Relaxed structures from a DFT study of Y on In's site in InAl3As4 (P-43m)

They can include metastable forms and reference structures, such as a clean host or a free molecule. Learned potentials proposed many of the starting structures, and made any amorphous part.

A periodic cell (Al18As24In5Y), relaxed in r2SCAN with forces of up to 0.13 eV/Å left:
48
Lattice="-5.7807 -5.7807 5.7807 -5.7807 5.7807 5.7807 -5.7807 0 -11.5614" pbc="T T T"
As -10.065 -1.51 -7.275
As -7.271 1.488 -7.302
Y -11.564 -5.761 -5.775
Al -8.638 -2.86 -5.771
In -5.764 0 -5.802
Al -8.65 2.865 -5.792
As -7.256 -1.478 -4.274
As -10.055 1.503 -4.28
As -9.972 -4.192 -4.195
Al -11.551 -2.859 -2.868
Al -5.775 -2.887 -2.891
Al -14.43 -0.014 -2.905
Al -8.668 0.006 -2.895
Al -2.914 0.011 -2.923
Al -11.562 2.861 -2.866
Al -5.787 2.893 -2.897
As -7.269 -4.264 -1.485
As -10.05 -1.478 -1.489
As -4.264 -1.508 -1.514
As -13.068 1.486 -1.482
As -7.285 1.509 -1.512
As -10.045 4.269 -1.512
Al -8.669 -2.879 -0.002
In -11.56 -0.001 0.021
In -5.775 0 -0.031
Al -8.67 2.886 -0.003
As -10.071 -4.262 1.48
As -13.073 -1.506 1.504
As -7.286 -1.474 1.48
As -10.056 1.509 1.506
As -4.271 1.488 1.478
As -7.293 4.272 1.503
Al -5.788 -2.86 2.859
Al -14.423 0.01 2.916
Al -8.671 0.006 2.887
Al -2.912 -0.015 2.902
Al -5.779 2.863 2.861
As -7.363 -4.195 4.189
As -4.217 4.198 4.209
As -10.079 -1.483 4.265
As -7.286 1.503 4.274
Al -8.698 -2.862 5.764
In -11.571 -0.003 5.791
In -5.778 0.004 5.776
Al -8.693 2.862 5.785
As -7.274 -1.506 7.268
As -10.07 1.485 7.295
As -7.352 4.19 7.353

A periodic cell (Al18As24In5Y, charge +2), relaxed in r2SCAN with forces of up to 0.14 eV/Å left:
48
Lattice="-5.7807 -5.7807 5.7807 -5.7807 5.7807 5.7807 -5.7807 0 -11.5614" pbc="T T T"
Al -8.652 -0.033 -8.643
As -10.042 -1.524 -7.251
As -7.262 1.484 -7.275
As -10 4.205 -7.31
Al -8.656 -2.929 -5.756
In -5.782 -0.071 -5.79
In -11.556 0.003 -5.774
Al -8.651 2.854 -5.764
As -10.06 -4.311 -4.274
As -13.042 -1.532 -4.284
As -7.287 -1.528 -4.264
As -10.047 1.479 -4.268
As -13.063 4.228 -4.24
Al -2.96 -0.08 -2.971
Al -11.537 -2.915 -2.887
Al -14.426 -0.022 -2.892
Al -8.668 -0.021 -2.898
Al -11.546 2.85 -2.869
Al -5.802 2.883 -2.879
As -7.308 -4.274 -1.516
As -10.062 -1.506 -1.511
As -4.268 -1.533 -1.492
As -13.061 1.471 -1.493
As -7.296 1.479 -1.498
As -10.04 4.241 -1.498
Al -8.673 -2.888 -0.019
In -11.562 -0.033 0.017
In -5.765 -0.005 -0.026
Al -8.666 2.858 0.011
As -10.097 -4.246 1.467
As -13.082 -1.523 1.518
As -7.322 -1.473 1.492
As -10.069 1.494 1.504
As -4.263 1.458 1.521
As -7.27 4.248 1.503
Al -5.705 -2.823 2.818
Al -14.468 -0.021 2.895
Al -8.678 0.016 2.916
Al -11.566 2.868 2.894
Al -5.771 2.858 2.897
As -7.576 -3.997 3.973
As -10.113 -1.462 4.262
As -7.278 1.494 4.289
Y -5.955 -5.669 5.561
Al -8.768 -2.817 5.822
In -11.612 0.02 5.781
Al -8.66 2.867 5.803
As -10.054 1.463 7.285

A periodic cell (Al18As24In5Y, charge -2), relaxed in r2SCAN with forces of up to 0.12 eV/Å left:
48
Lattice="-5.7807 -5.7807 5.7807 -5.7807 5.7807 5.7807 -5.7807 0 -11.5614" pbc="T T T"
As -7.361 -1.595 -9.929
As -7.286 1.464 -7.293
Al -8.674 -2.944 -5.775
In -5.773 -0.004 -5.789
Al -8.639 2.837 -5.777
As -10.033 -4.324 -4.263
As -7.291 -1.522 -4.296
As -10.066 1.478 -4.291
Al -11.559 -2.944 -2.907
Al -8.671 0.004 -2.906
Al -2.863 -0.034 -2.867
Al -11.544 2.829 -2.856
Al -5.786 2.875 -2.911
As -7.289 -4.271 -1.489
As -15.732 -1.558 -1.539
As -10.062 -1.525 -1.53
As -4.283 -1.52 -1.524
As -13.062 1.463 -1.49
As -7.292 1.5 -1.527
As -10.046 4.255 -1.509
Y -0.173 -0.033 -0.113
Al -8.696 -2.896 -0.008
In -11.552 -0.024 -0.002
In -5.77 -0.001 -0.037
Al -8.677 2.863 -0.016
As -10.061 -4.296 1.5
As -13.062 -1.523 1.502
As -7.305 -1.461 1.453
As -10.062 1.491 1.5
As -4.289 1.511 1.492
As -7.306 4.264 1.498
Al -5.786 -2.815 2.834
Al -14.429 0.008 2.905
Al -8.661 -0.01 2.901
Al -2.935 -0.017 2.897
Al -11.582 2.868 2.872
Al -5.783 2.942 2.912
As -7.408 -4.09 4.147
As -10.106 -1.469 4.259
As -4.289 -1.52 4.287
As -7.292 1.525 4.279
Al -8.722 -2.818 5.772
In -11.593 -0.009 5.791
In -5.814 -0.023 5.751
Al -8.678 2.916 5.79
As -7.285 -1.515 7.276
As -10.076 1.493 7.285
Al -8.659 -0.015 8.653

A periodic cell (Al18As24In5Y, charge -1, atomic moments summing to 0.2 μB), relaxed in r2SCAN with forces of up to 0.12 eV/Å left:
48
Lattice="-5.7807 -5.7807 5.7807 -5.7807 5.7807 5.7807 -5.7807 0 -11.5614" pbc="T T T"
As -7.273 1.486 -7.302
Al -8.663 -2.887 -5.778
In -5.764 0 -5.797
Al -8.652 2.859 -5.794
As -7.269 -1.482 -4.286
As -10.052 1.508 -4.275
As -9.964 -4.212 -4.185
Al -11.556 -2.885 -2.888
Al -5.778 -2.869 -2.897
Al -14.436 0.001 -2.898
Al -8.662 0.004 -2.893
Al -2.928 0.005 -2.935
Al -11.568 2.853 -2.867
As -7.262 -4.254 -1.483
As -10.055 -1.481 -1.5
As -4.266 -1.506 -1.513
As -13.069 1.483 -1.48
As -7.281 1.518 -1.516
As -10.047 4.27 -1.514
Al -8.665 -2.855 -0.005
In -11.551 -0.002 0.019
In -5.781 0.002 -0.031
Al -8.669 2.898 -0.005
As -10.07 -4.251 1.472
As -13.07 -1.503 1.504
As -7.276 -1.477 1.49
As -10.054 1.515 1.506
As -4.272 1.491 1.48
As -7.293 4.275 1.502
Al -11.561 -2.869 2.882
Al -5.783 -2.885 2.882
Al -14.408 0.006 2.929
Al -8.671 0.002 2.882
Al -2.909 0.004 2.895
Al -5.774 2.866 2.868
As -7.375 -4.209 4.181
As -4.209 4.207 4.208
As -10.066 -1.486 4.27
As -4.288 -1.509 4.288
As -7.291 1.511 4.272
Y -5.795 -5.764 5.792
Al -8.678 -2.88 5.77
In -11.569 -0.007 5.783
In -5.779 0.019 5.774
Al -8.695 2.856 5.791
As -7.269 -1.504 7.265
As -10.072 1.48 7.299
As -7.363 4.188 7.362

A periodic cell (Al18As24In5Y, charge +1, atomic moments summing to 0.6 μB), relaxed in r2SCAN with forces of up to 0.11 eV/Å left:
48
Lattice="-5.7807 -5.7807 5.7807 -5.7807 5.7807 5.7807 -5.7807 0 -11.5614" pbc="T T T"
As -7.311 1.486 -7.296
Al -8.604 -2.857 -5.812
In -5.775 0.003 -5.817
Al -8.691 2.882 -5.794
Y -11.535 -5.546 -5.726
As -7.254 -1.487 -4.27
As -10.062 1.493 -4.29
As -9.846 -4.116 -4.065
Al -2.935 -0.034 -2.953
Al -8.675 0.004 -2.914
Al -11.562 2.871 -2.902
Al -5.785 2.876 -2.906
Al -11.597 -2.851 -2.836
As -7.249 -4.266 -1.467
As -10.045 -1.479 -1.495
As -4.269 -1.518 -1.511
As -13.059 1.476 -1.516
As -7.288 1.496 -1.516
As -10.059 4.25 -1.504
Al -8.669 -2.885 -0.003
In -11.564 0.001 0.024
In -5.771 0.003 -0.033
Al -8.669 2.867 -0.007
As -10.081 -4.274 1.465
As -13.07 -1.522 1.493
As -7.288 -1.481 1.484
As -10.05 1.496 1.504
As -4.286 1.488 1.505
As -7.29 4.255 1.492
Al -5.774 -2.876 2.839
Al -8.667 -0.005 2.897
Al -2.911 -0.037 2.887
Al -11.55 2.878 2.89
Al -5.79 2.878 2.891
Al -14.382 -0.054 2.962
As -7.414 -4.199 4.131
As -10.081 -1.498 4.257
As -4.292 -1.53 4.282
As -7.286 1.491 4.274
As -4.289 4.268 4.272
Al -8.722 -2.884 5.77
In -11.558 -0.018 5.8
In -5.786 -0.007 5.775
Al -8.663 2.876 5.775
As -7.288 -1.529 7.26
As -10.044 1.489 7.281
As -7.295 4.25 7.29
Al -8.669 -0.036 8.661

A periodic cell (Al36As48In11Y), relaxed in r2SCAN:
96
Lattice="5.7807 11.5614 5.7807 5.7807 5.7807 -11.5614 -5.7807 11.5614 -5.7807" pbc="T T T"
Y 0.003 17.336 -17.336
As 1.503 15.837 -13.065
As 4.269 24.637 -13.072
In 0.003 11.569 -11.561
Al -2.893 14.448 -11.555
Al 2.889 14.449 -11.559
In -0.001 17.349 -11.562
Al 2.891 20.233 -11.554
As 4.279 10.054 -10.059
As 1.512 13.065 -10.052
As -1.501 15.836 -10.059
As 4.281 15.832 -10.061
As 1.51 18.846 -10.05
As 4.279 21.62 -10.057
Al 0.005 8.667 -8.672
Al 2.89 11.552 -8.67
Al 0.002 14.446 -8.674
Al 5.781 14.447 -8.669
Al 2.892 17.329 -8.674
Al 0 20.229 -8.671
Al 5.78 20.23 -8.672
Al 2.887 23.11 -8.666
Al 5.791 8.694 -8.646
Al 5.771 25.988 -8.644
As 4.267 7.289 -7.295
As 1.503 10.054 -7.281
As 7.284 10.075 -7.261
As -1.516 13.07 -7.293
As 4.266 13.069 -7.292
As 1.505 15.828 -7.29
As 7.284 15.835 -7.283
As 4.269 18.848 -7.296
As 1.499 21.613 -7.281
As 7.273 21.628 -7.289
As 4.261 24.615 -7.272
In -0.002 5.789 -5.777
Al 2.887 8.664 -5.777
In -0.002 11.568 -5.782
In 5.763 11.567 -5.769
Al 2.889 14.448 -5.779
Al 8.643 14.425 -5.768
Al -2.867 14.474 -5.769
In 0.01 17.349 -5.798
In 5.78 17.348 -5.782
Al 2.895 20.23 -5.783
Al 8.653 20.25 -5.787
As 1.508 7.285 -4.268
As 4.27 10.048 -4.275
As -1.504 10.057 -4.278
As 1.51 13.065 -4.27
As 7.268 13.051 -4.26
As 4.28 15.834 -4.281
As -1.481 15.856 -4.277
As 1.519 18.832 -4.291
As 7.293 18.845 -4.272
As 4.297 21.612 -4.294
As -4.206 13.138 -4.205
As 9.986 15.764 -4.206
Al 2.89 5.771 -2.89
Al 0 8.669 -2.89
Al 2.886 11.548 -2.888
Al -2.868 11.566 -2.867
Al 5.776 14.45 -2.884
Al 0.006 14.452 -2.889
Al -2.888 17.336 -2.887
Al 2.894 17.33 -2.892
Al 8.646 17.324 -2.865
Al 0.01 20.207 -2.917
Al 2.913 23.106 -2.914
As 1.572 21.547 -1.573
As 1.502 4.272 -1.501
As -1.514 7.289 -1.513
As 4.268 7.288 -1.514
As 1.5 10.051 -1.5
As -1.497 13.076 -1.496
As 4.263 13.067 -1.511
As 1.504 15.839 -1.501
As 7.266 15.831 -1.482
As 4.287 18.835 -1.519
In -0.002 5.786 -0.002
Al 2.891 8.666 0.002
In -0.001 11.562 -0.001
In 5.778 11.567 -0.001
Al 2.888 14.449 0.001
In -0.001 17.351 0
Al 2.915 20.208 -0.008
As 1.509 7.283 1.51
As 4.277 10.055 1.503
As 1.496 13.068 1.497
As 7.288 13.064 1.513
As 4.272 15.848 1.493
As 1.509 18.854 1.51
Al 2.871 11.563 2.872
Al 5.773 14.469 2.873
Al 2.888 17.336 2.889
As 4.21 13.131 4.211

A periodic cell (Al18As24In5Y, charge +1, net moment 1 μB), relaxed in HSE06:
48
Lattice="-5.7807 -5.7807 5.7807 -5.7807 5.7807 5.7807 -5.7807 0 -11.5614" pbc="T T T"
As -7.318 1.47 -7.295
Al -8.599 -2.842 -5.852
In -5.771 0.004 -5.808
Al -8.694 2.882 -5.801
Y -11.469 -5.574 -5.664
As -7.266 -1.497 -4.271
As -10.065 1.5 -4.292
As -9.805 -4.046 -4.022
Al -8.677 0.01 -2.916
Al -2.913 -0.018 -2.929
Al -11.569 2.874 -2.907
Al -5.784 2.879 -2.9
Al -11.64 -2.837 -2.833
As -7.264 -4.26 -1.482
As -10.048 -1.49 -1.507
As -4.272 -1.516 -1.516
As -13.059 1.465 -1.53
As -7.29 1.498 -1.523
As -10.069 4.245 -1.502
Al -8.677 -2.889 0.002
In -11.564 -0.001 0.022
In -5.776 0.001 -0.032
Al -8.665 2.869 -0.005
As -10.073 -4.279 1.485
As -13.071 -1.53 1.486
As -7.288 -1.486 1.478
As -10.046 1.494 1.502
As -4.283 1.491 1.492
As -7.293 4.26 1.495
Al -5.798 -2.887 2.848
Al -8.666 -0.007 2.894
Al -2.916 -0.035 2.869
Al -11.546 2.878 2.884
Al -5.788 2.878 2.879
Al -14.383 -0.071 2.96
As -7.348 -4.251 4.199
As -10.079 -1.497 4.26
As -4.307 -1.519 4.268
As -7.288 1.5 4.268
As -4.295 4.266 4.271
Al -8.71 -2.895 5.751
In -11.561 -0.018 5.796
In -5.789 0.004 5.77
Al -8.672 2.876 5.774
As -7.301 -1.517 7.246
As -10.058 1.494 7.283
As -7.295 4.25 7.28
Al -8.684 -0.036 8.655

A periodic cell (Al18As24In5Y, charge -1, net moment 1 μB), relaxed in HSE06:
48
Lattice="-5.7807 -5.7807 5.7807 -5.7807 5.7807 5.7807 -5.7807 0 -11.5614" pbc="T T T"
As -10.065 -1.499 -7.274
As -7.269 1.485 -7.299
Al -8.674 -2.896 -5.781
In -5.76 -0.003 -5.796
Al -8.661 2.857 -5.8
As -7.277 -1.488 -4.295
As -10.048 1.505 -4.269
As -9.972 -4.226 -4.192
Al -11.561 -2.892 -2.9
Al -5.782 -2.862 -2.896
Al -14.441 0.009 -2.894
Al -8.661 -0.001 -2.89
Al -2.927 0.005 -2.933
Al -11.574 2.853 -2.876
As -7.268 -4.247 -1.484
As -10.067 -1.485 -1.506
As -4.258 -1.513 -1.509
As -13.063 1.481 -1.476
As -7.283 1.527 -1.522
As -10.051 4.266 -1.523
Al -8.666 -2.845 -0.004
In -11.547 -0.003 0.029
In -5.783 0 -0.039
Al -8.669 2.905 -0.005
As -10.066 -4.247 1.473
As -13.078 -1.511 1.501
As -7.264 -1.483 1.496
As -10.051 1.526 1.513
As -4.277 1.489 1.475
As -7.29 4.269 1.512
Al -11.556 -2.862 2.882
Al -5.778 -2.893 2.895
Al -14.408 0.006 2.927
Al -8.673 -0.003 2.879
Al -2.905 0.011 2.89
Al -5.769 2.864 2.876
As -7.368 -4.223 4.189
As -10.06 -1.489 4.281
As -7.296 1.509 4.266
Y -5.79 -5.757 5.789
Al -8.667 -2.889 5.774
In -11.576 -0.008 5.782
In -5.779 0.022 5.774
Al -8.685 2.855 5.797
As -7.273 -1.495 7.268
As -10.076 1.48 7.295
As -7.351 4.206 7.351
As -9.997 -1.561 9.996

A periodic cell (Al18As24In5Y, charge +1, net moment 1 μB), relaxed in DD-RSH-CAM:
48
Lattice="-5.7807 -5.7807 5.7807 -5.7807 5.7807 5.7807 -5.7807 0 -11.5614" pbc="T T T"
As -7.322 1.472 -7.294
Al -8.601 -2.847 -5.849
In -5.773 0.002 -5.809
Al -8.697 2.885 -5.801
Y -11.474 -5.553 -5.668
As -7.268 -1.498 -4.27
As -10.064 1.501 -4.291
As -9.809 -4.055 -4.025
Al -8.678 0.009 -2.916
Al -2.917 -0.022 -2.934
Al -11.569 2.876 -2.909
Al -5.785 2.877 -2.9
Al -11.638 -2.842 -2.836
As -7.264 -4.26 -1.482
As -10.046 -1.493 -1.511
As -4.27 -1.52 -1.517
As -13.059 1.466 -1.531
As -7.292 1.497 -1.521
As -10.067 4.243 -1.503
Al -8.676 -2.888 0.001
In -11.563 -0.004 0.019
In -5.775 -0.001 -0.032
Al -8.666 2.869 -0.004
As -10.074 -4.277 1.483
As -13.072 -1.53 1.487
As -7.289 -1.488 1.482
As -10.046 1.494 1.503
As -4.283 1.491 1.497
As -7.292 4.258 1.495
Al -5.792 -2.888 2.848
Al -8.665 -0.006 2.896
Al -2.913 -0.037 2.869
Al -11.548 2.877 2.884
Al -5.788 2.88 2.883
Al -14.384 -0.071 2.961
As -7.356 -4.248 4.19
As -10.076 -1.501 4.259
As -4.303 -1.521 4.268
As -7.288 1.501 4.269
As -4.306 4.275 4.28
Al -8.71 -2.896 5.756
In -11.56 -0.018 5.794
In -5.788 0.002 5.77
Al -8.669 2.878 5.775
As -7.302 -1.517 7.249
As -10.053 1.494 7.284
As -7.285 4.26 7.271
Al -8.685 -0.037 8.659

A periodic cell (Al18As24In5Y, charge -1, net moment 1 μB), relaxed in DD-RSH-CAM with forces of up to 0.14 eV/Å left:
48
Lattice="-5.7807 -5.7807 5.7807 -5.7807 5.7807 5.7807 -5.7807 0 -11.5614" pbc="T T T"
As -10.064 -1.5 -7.275
As -7.272 1.486 -7.3
Al -8.674 -2.897 -5.782
In -5.76 -0.003 -5.796
Al -8.663 2.859 -5.8
As -7.278 -1.488 -4.294
As -10.048 1.506 -4.269
As -9.978 -4.231 -4.198
Al -11.561 -2.893 -2.901
Al -5.782 -2.861 -2.895
Al -14.442 0.007 -2.893
Al -8.66 -0.001 -2.89
Al -2.925 0.004 -2.931
Al -11.573 2.855 -2.877
As -7.27 -4.247 -1.485
As -10.067 -1.487 -1.508
As -4.256 -1.515 -1.51
As -13.064 1.481 -1.478
As -7.284 1.528 -1.523
As -10.05 4.265 -1.524
Al -8.666 -2.845 -0.004
In -11.547 -0.004 0.029
In -5.783 0 -0.039
Al -8.669 2.905 -0.005
As -10.064 -4.247 1.475
As -13.08 -1.512 1.501
As -7.264 -1.483 1.497
As -10.05 1.527 1.513
As -4.277 1.49 1.477
As -7.291 4.269 1.513
Al -11.556 -2.862 2.882
Al -5.778 -2.893 2.896
Al -14.41 0.005 2.925
Al -8.674 -0.003 2.88
Al -2.903 0.009 2.889
Al -5.769 2.866 2.878
As -7.361 -4.229 4.195
As -10.058 -1.491 4.281
As -7.296 1.509 4.265
Y -5.791 -5.757 5.791
Al -8.666 -2.89 5.774
In -11.575 -0.008 5.782
In -5.779 0.022 5.774
Al -8.683 2.856 5.796
As -7.273 -1.496 7.268
As -10.075 1.481 7.296
As -7.345 4.212 7.345
As -10.004 -1.554 10.003

A periodic cell (Al18As24In5Y, charge +1, atomic moments summing to 0.6 μB), relaxed in HSE06:
48
Lattice="-5.7807 -5.7807 5.7807 -5.7807 5.7807 5.7807 -5.7807 0 -11.5614" pbc="T T T"
As -7.317 1.471 -7.295
Al -8.6 -2.843 -5.85
In -5.771 0.004 -5.807
Al -8.693 2.882 -5.801
Y -11.473 -5.581 -5.669
As -7.265 -1.497 -4.271
As -10.065 1.5 -4.292
As -9.812 -4.053 -4.03
Al -8.678 0.01 -2.916
Al -2.913 -0.017 -2.929
Al -11.568 2.874 -2.906
Al -5.785 2.879 -2.901
Al -11.637 -2.838 -2.834
As -7.263 -4.259 -1.482
As -10.048 -1.49 -1.507
As -4.271 -1.516 -1.516
As -13.059 1.466 -1.529
As -7.29 1.498 -1.522
As -10.068 4.247 -1.502
Al -8.676 -2.889 0.002
In -11.564 -0.001 0.022
In -5.777 0.001 -0.032
Al -8.665 2.87 -0.005
As -10.073 -4.278 1.484
As -13.071 -1.529 1.486
As -7.289 -1.486 1.479
As -10.046 1.495 1.502
As -4.284 1.491 1.492
As -7.293 4.26 1.495
Al -5.797 -2.886 2.849
Al -8.666 -0.006 2.894
Al -2.917 -0.034 2.871
Al -11.546 2.879 2.885
Al -5.788 2.878 2.88
Al -14.385 -0.068 2.959
As -7.349 -4.249 4.199
As -10.079 -1.497 4.26
As -4.305 -1.519 4.268
As -7.288 1.5 4.269
As -4.293 4.265 4.269
Al -8.71 -2.894 5.753
In -11.562 -0.018 5.795
In -5.789 0.002 5.771
Al -8.673 2.875 5.774
As -7.3 -1.517 7.247
As -10.059 1.494 7.283
As -7.296 4.25 7.282
Al -8.682 -0.034 8.654

A periodic cell (Al18As24In5Y), relaxed in HSE06:
48
Lattice="-5.7807 -5.7807 5.7807 -5.7807 5.7807 5.7807 -5.7807 0 -11.5614" pbc="T T T"
As -10.066 -1.506 -7.274
As -7.271 1.487 -7.302
Y -11.563 -5.761 -5.776
Al -8.644 -2.866 -5.773
In -5.762 -0.001 -5.803
Al -8.654 2.866 -5.795
As -7.261 -1.482 -4.279
As -10.054 1.506 -4.278
As -9.986 -4.205 -4.21
Al -11.552 -2.865 -2.874
Al -5.777 -2.884 -2.889
Al -14.433 -0.013 -2.903
Al -8.668 0.005 -2.896
Al -2.91 0.013 -2.917
Al -11.567 2.863 -2.871
As -7.273 -4.263 -1.487
As -10.056 -1.479 -1.492
As -4.259 -1.512 -1.513
As -13.065 1.484 -1.482
As -7.286 1.515 -1.518
As -10.045 4.267 -1.517
Al -8.669 -2.874 -0.003
In -11.559 -0.001 0.027
In -5.776 0.001 -0.037
Al -8.671 2.888 -0.003
As -10.065 -4.263 1.481
As -13.078 -1.51 1.506
As -7.28 -1.477 1.483
As -10.053 1.514 1.512
As -4.273 1.486 1.478
As -7.294 4.269 1.508
Al -11.564 -2.885 2.881
Al -5.788 -2.865 2.867
Al -14.429 0.014 2.91
Al -8.67 0.005 2.888
Al -2.909 -0.015 2.898
Al -5.774 2.867 2.865
As -7.351 -4.208 4.204
As -4.225 4.211 4.22
As -10.076 -1.485 4.27
As -7.285 1.507 4.27
Al -8.694 -2.867 5.766
In -11.574 -0.004 5.792
In -5.78 0.006 5.777
Al -8.687 2.862 5.79
As -7.275 -1.505 7.27
As -10.071 1.485 7.296
As -7.339 4.205 7.34

A periodic cell (Al18As24In5Y, charge -1, atomic moments summing to 0.2 μB), relaxed in HSE06:
48
Lattice="-5.7807 -5.7807 5.7807 -5.7807 5.7807 5.7807 -5.7807 0 -11.5614" pbc="T T T"
As -10.065 -1.499 -7.274
As -7.269 1.485 -7.299
Al -8.673 -2.897 -5.781
In -5.76 -0.003 -5.796
Al -8.661 2.857 -5.8
As -7.277 -1.488 -4.294
As -10.048 1.506 -4.27
As -9.974 -4.228 -4.194
Al -11.56 -2.892 -2.9
Al -5.782 -2.862 -2.895
Al -14.441 0.009 -2.893
Al -8.66 0 -2.89
Al -2.927 0.005 -2.932
Al -11.574 2.854 -2.876
As -7.268 -4.248 -1.484
As -10.067 -1.485 -1.506
As -4.259 -1.513 -1.51
As -13.063 1.481 -1.476
As -7.283 1.527 -1.522
As -10.05 4.266 -1.522
Al -8.666 -2.845 -0.004
In -11.547 -0.003 0.029
In -5.783 0 -0.039
Al -8.669 2.905 -0.005
As -10.065 -4.248 1.473
As -13.077 -1.511 1.501
As -7.264 -1.483 1.496
As -10.05 1.526 1.513
As -4.278 1.489 1.475
As -7.291 4.269 1.512
Al -11.556 -2.863 2.882
Al -5.778 -2.893 2.896
Al -14.409 0.006 2.926
Al -8.673 -0.003 2.88
Al -2.905 0.011 2.89
Al -5.769 2.864 2.876
As -7.366 -4.225 4.19
As -10.06 -1.489 4.281
As -7.297 1.509 4.266
Y -5.79 -5.758 5.789
Al -8.667 -2.889 5.773
In -11.575 -0.008 5.782
In -5.78 0.022 5.774
Al -8.685 2.855 5.797
As -7.273 -1.496 7.268
As -10.076 1.481 7.295
As -7.35 4.208 7.349
As -9.998 -1.559 9.998

A periodic cell (Al18As24In5Y, charge +2), relaxed in HSE06:
48
Lattice="-5.7807 -5.7807 5.7807 -5.7807 5.7807 5.7807 -5.7807 0 -11.5614" pbc="T T T"
Al -8.646 -0.037 -8.65
As -7.256 1.482 -7.278
As -10.012 4.215 -7.296
As -10.039 -1.519 -7.247
Al -8.664 -2.935 -5.751
In -5.77 -0.066 -5.788
In -11.554 0.005 -5.77
Al -8.652 2.854 -5.768
As -10.076 -4.325 -4.287
As -13.043 -1.533 -4.28
As -7.287 -1.523 -4.272
As -10.049 1.488 -4.269
As -13.047 4.243 -4.256
Al -2.951 -0.089 -2.963
Al -11.532 -2.918 -2.892
Al -14.431 -0.024 -2.885
Al -8.674 -0.02 -2.905
Al -11.554 2.853 -2.872
Al -5.806 2.881 -2.879
As -7.304 -4.279 -1.513
As -10.069 -1.501 -1.509
As -4.271 -1.539 -1.492
As -13.065 1.472 -1.489
As -7.301 1.475 -1.501
As -10.042 4.243 -1.507
Al -8.667 -2.882 -0.023
In -11.566 -0.031 0.023
In -5.77 -0.013 -0.027
Al -8.671 2.858 0.005
As -10.082 -4.237 1.477
As -13.088 -1.523 1.52
As -7.321 -1.479 1.504
As -10.07 1.498 1.505
As -4.271 1.453 1.527
As -7.271 4.241 1.497
Al -5.695 -2.83 2.823
Al -14.472 -0.013 2.891
Al -8.675 0.021 2.917
Al -11.573 2.868 2.891
Al -5.771 2.866 2.9
As -7.578 -3.993 3.974
As -10.102 -1.472 4.255
As -7.275 1.499 4.291
Y -5.958 -5.659 5.559
Al -8.769 -2.825 5.831
In -11.605 0.01 5.778
Al -8.654 2.874 5.806
As -10.048 1.458 7.278

A periodic cell (Al18As24In5Y, charge -2), relaxed in HSE06:
48
Lattice="-5.7807 -5.7807 5.7807 -5.7807 5.7807 5.7807 -5.7807 0 -11.5614" pbc="T T T"
As -10.06 -1.519 -7.27
As -7.295 1.456 -7.301
Al -8.678 -2.955 -5.771
In -5.771 0.006 -5.789
Al -8.641 2.83 -5.776
As -10.049 -4.336 -4.273
As -13.061 -1.513 -4.278
As -7.296 -1.513 -4.302
As -10.073 1.471 -4.296
As -13.123 4.196 -4.154
Al -11.56 -2.953 -2.908
Al -8.669 0.015 -2.904
Al -2.861 -0.035 -2.864
Al -11.544 2.825 -2.857
Al -5.791 2.879 -2.922
As -7.286 -4.269 -1.481
As -15.734 -1.554 -1.527
As -10.071 -1.514 -1.536
As -4.281 -1.53 -1.532
As -13.067 1.459 -1.496
As -7.282 1.503 -1.522
As -10.05 4.265 -1.514
Y -0.16 -0.04 -0.108
Al -8.706 -2.892 -0.013
In -11.548 -0.011 0.004
In -5.765 -0.013 -0.034
Al -8.684 2.865 -0.021
As -10.052 -4.296 1.508
As -13.071 -1.514 1.497
As -7.305 -1.475 1.455
As -10.052 1.492 1.512
As -4.295 1.519 1.486
As -7.312 4.253 1.502
Al -5.784 -2.816 2.846
Al -14.432 0.02 2.904
Al -8.655 -0.019 2.906
Al -2.941 -0.017 2.88
Al -11.589 2.871 2.866
Al -5.778 2.946 2.916
As -7.392 -4.107 4.161
As -10.107 -1.481 4.258
As -7.298 1.536 4.273
In -5.819 -0.023 5.744
Al -8.71 -2.819 5.772
In -11.59 -0.018 5.798
Al -8.672 2.926 5.794
As -10.076 1.501 7.283
Al -8.671 -0.014 8.651

A periodic cell (Al18As24In5Y, charge +1, atomic moments summing to 0.6 μB), relaxed in DD-RSH-CAM with forces of up to 0.12 eV/Å left:
48
Lattice="-5.7807 -5.7807 5.7807 -5.7807 5.7807 5.7807 -5.7807 0 -11.5614" pbc="T T T"
As -7.307 1.471 -7.292
Al -8.598 -2.827 -5.858
In -5.759 0.007 -5.798
Al -8.686 2.877 -5.801
Y -11.443 -5.616 -5.646
As -7.262 -1.489 -4.274
As -10.058 1.5 -4.288
As -9.809 -4.034 -4.026
Al -8.674 0.01 -2.909
Al -2.906 -0.014 -2.916
Al -11.569 2.871 -2.905
Al -5.787 2.878 -2.895
Al -11.647 -2.825 -2.831
As -7.265 -4.257 -1.486
As -10.048 -1.488 -1.503
As -4.277 -1.515 -1.518
As -13.065 1.472 -1.526
As -7.29 1.496 -1.517
As -10.068 4.248 -1.507
Al -8.68 -2.893 0.002
In -11.568 0.002 0.018
In -5.78 -0.004 -0.022
Al -8.666 2.874 -0.007
As -10.065 -4.276 1.498
As -13.071 -1.528 1.486
As -7.297 -1.491 1.48
As -10.049 1.497 1.496
As -4.286 1.498 1.488
As -7.297 4.264 1.494
Al -5.809 -2.891 2.85
Al -8.674 -0.007 2.887
Al -2.923 -0.019 2.874
Al -11.546 2.881 2.879
Al -5.8 2.873 2.874
Al -14.384 -0.07 2.957
As -7.326 -4.266 4.224
As -4.277 4.252 4.248
As -10.076 -1.501 4.256
As -4.307 -1.519 4.259
As -7.29 1.488 4.27
Al -8.708 -2.897 5.744
In -11.568 -0.02 5.783
In -5.779 0.001 5.777
Al -8.68 2.872 5.762
As -7.308 -1.514 7.245
As -10.07 1.499 7.273
As -7.313 4.241 7.292
Al -8.684 -0.02 8.641
